{"compound": "Cu2AuGa2", "space_group": "C2/m", "method": "r²SCAN", "orbital-resolved DOS at EF for Cu 3d (eV⁻¹ per Cu atom)": 0.097, "orbital-resolved DOS at EF for Au 5d (eV⁻¹ per Au atom)": 0.097, "orbital-resolved DOS at EF for Ga 4s (eV⁻¹ per Ga atom)": 0.073, "orbital-resolved DOS at EF for Ga 4p (eV⁻¹ per Ga atom)": 0.36}
{"compound": "SrRh2Sn2", "space_group": "I4/mmm", "method": "r²SCAN", "electric field gradient Vzz at Sn [×10²¹ V/m²]": 8.32, "ηQ(Sn)": 0.00}
{"compound": "NaPu4Br10", "space_group": "I4/m", "method": "r2SCAN+rVV10", "ΔHf [eV/atom]": -1.87}
{"compound": "ScAgZn4", "space_group": "F-43m", "method": "r²SCAN", "unscreened intraband plasma energy [eV]": 4.90, "lowest plasmon frequency [eV]": 11.62, "plasmonic quality factor −ε1/ε2 at 633 nm": 0.86, "absorptance averaged over the solar spectrum in the opaque limit [%]": 37, "luminous transmittance T_lum for a 10 nm thin film [%]": 35, "average interband ε₂ between 800 and 2500 nm": 33}
{"compound": "Sr3Cu2Sn4", "space_group": "C2/m", "method": "r²SCAN", "elastic stiffness C11 [GPa]": 70.2, "elastic stiffness C12 [GPa]": 27.5, "elastic stiffness C13 [GPa]": 31.2, "elastic stiffness C22 [GPa]": 107, "elastic stiffness C23 [GPa]": 32.3, "elastic stiffness C33 [GPa]": 77.8}
{"compound": "La6ScMg5", "space_group": "Cmmm", "method": "r²SCAN", "reflectance at 450 nm [%]": 59, "reflectance at 550 nm [%]": 57, "reflectance at 633 nm [%]": 61, "reflectance at 650 nm [%]": 61}
{"compound": "Co2Fe3Sb(PO4)6", "space_group": "P1", "method": "r2SCAN+U", "elastic stiffness C11 [GPa]": 205, "elastic stiffness C12 [GPa]": 106, "elastic stiffness C13 [GPa]": 101, "elastic stiffness C22 [GPa]": 223, "elastic stiffness C23 [GPa]": 112, "elastic stiffness C33 [GPa]": 233}
{"compound": "Na2Er2HfS6", "space_group": "C2/m", "method": "r2SCAN shifted to the HSE06 gap", "long-wavelength limit of the optical refractive index n∞": 2.29, "clamped-ion dielectric permittivity ε(∞)": 5.26, "n(589 nm)": 2.43, "optical birefringence (λ → ∞)": 0.183, "refractive-index anisotropy at 589 nm": 0.236, "Abbe coefficient": 12}
{"compound": "Mg3ZrTi2N6", "space_group": "C2/m", "method": "r²SCAN", "electric field gradient Vzz at Zr [×10²¹ V/m²]": 2.56, "ηQ(Zr)": 0.17, "absolute value of eQV_zz/h at the zirconium nucleus [MHz]": 10.9, "highest zero-field quadrupole resonance frequency of the Zr nuclei [MHz]": 3.25, "electric field gradient Vzz at Ti [×10²¹ V/m²]": -0.21, "ηQ(Ti)": 0.26}
{"compound": "Fr4Pd(PO4)2", "space_group": "P-1", "method": "r²SCAN", "me* at 12° from [10−1] [m_e]": 21}
{"compound": "YbU(BO3)2", "space_group": "R-3", "method": "r2SCAN+U", "5f orbital population per U atom (occupied states)": 3.0, "normalized first moment of the occupied U 5f projected density of states about EF [eV]": -1.13, "2p orbital population per B atom (occupied states)": 1.0, "normalized first moment of the occupied B 2p projected density of states about EF [eV]": -7.55, "2p orbital population per O atom (occupied states)": 4.8, "normalized first moment of the occupied O 2p projected density of states about EF [eV]": -5.89}
{"compound": "C6H14MgN8O14", "space_group": "P-1", "method": "r2SCAN+rVV10", "electric field gradient Vzz at Mg [×10²¹ V/m²]": -0.48, "ηQ(Mg)": 0.40, "absolute value of eQV_zz/h at the magnesium nucleus [MHz]": 2.30, "highest zero-field quadrupole resonance frequency of the Mg nuclei [MHz]": 0.670}
{"compound": "Nb14IrPt", "space_group": "Cmmm", "method": "r²SCAN", "maximum ρλ over the transport axes [×10⁻¹⁶ Ω m²]": 12.2}
{"compound": "Sc3Ni2PdGa3", "space_group": "P-62m", "method": "r²SCAN", "ε″ (interband, 3 eV)": 14, "ε″ (interband, 5 eV)": 7.8}
{"compound": "Li2Cu2O(SO4)2", "space_group": "P42", "method": "r2SCAN shifted to the HSE06 gap", "photon energy at which the direct absorption coefficient reaches 1 μm⁻¹ [eV]": 3.91, "calculated excess of the optical onset over the energy gap [eV]": 0.31, "photon energy at which the direct absorption coefficient reaches 10 μm⁻¹ [eV]": 4.14, "optical absorption coefficient for vertical transitions at a wavelength of 589 nm [per μm]": 0.00, "limiting efficiency of a 0.5-micrometre-thick solar cell based on the direct absorption spectrum [%]": 0.2}
{"compound": "C10H7ClN2", "space_group": "P21/c", "method": "r2SCAN+rVV10", "closest H–N contact distance [angstrom]": 1.02, "closest C–H contact distance [angstrom]": 1.08, "closest C–N contact distance [angstrom]": 1.15, "NN C–C separation [angstrom]": 1.37, "closest C–Cl contact distance [angstrom]": 1.75}